DFT results

formula, symmetry, case, functional, remark, result, observed
YVSi2(010) surface, "Pmc2_1, orthorhombic", 10.7 Å thick film, DFT (PBE), -, surface energy γ 1.37 J/m^2, -
InGaAlP3, "P3m1, trigonal", "neutral antisite P on the Ga sublattice (PGa), 24-atom host supercell, chemical potentials taken from the elemental phases", DFT (PBEsol), doubtful: it includes the strain energy of another functional's geometry, formation energy E_f 2.34 eV, -
ordered Ga0.5Al0.5N, "Cm, monoclinic", -, HSE06 hybrid DFT, -, calculated max. energy gap near EF 4.387 eV; calculated energy gap between occupied and unoccupied states 4.387 eV, -
Hg2Zn3S4Se, "Cm, monoclinic", "neutral antisite Se on the S sublattice (SeS) (next to 1 Hg and 3 Zn), 30 atoms/cell", r2SCAN meta-GGA, -, mean outward NN displacement Δr around the defect 0.087 angstrom; largest atomic shift in the host crystal 0.124 angstrom, -
cubic aluminium antimonide(110) surface, -, 4.4 Å thick film, HSE06@PBE, -, electron affinity χ 3.48 eV, "electron affinity 3.65 eV (single crystal, (110) face, photoelectric threshold minus gap)"
HfSnO4, Cmmm, -, DFT (PBEsol), doubtful: it includes the strain energy of another functional's geometry, ΔEf -2.70 eV per atom, -
Sc2GaAlO6, "R3, rhombohedral", "neutral antisite Al on the Sc sublattice (AlSc) (site 1 of 2), 40-atom host supercell, chemical potentials taken from the elemental phases", PET-OMat-S (machine-learned potential), -, formation energy E_f 1.62 eV, -
InGaS2, R3m, -, DFT-LDA, doubtful: it includes the strain energy of another functional's geometry, ΔEf -0.62 eV per atom, -